DFT results

Ca5VO6 in C2/m, uniaxially strained by +2% along [010], zero transverse strain / HSE06 hybrid DFT (remark: not the ground state; without LO-TO splitting) / highest zone-center phonon frequency 485 cm-1
ScIn3O6 in P-6m2 / DFT (PBEsol) (remark: without LO-TO splitting) / highest zone-center phonon frequency 638 cm-1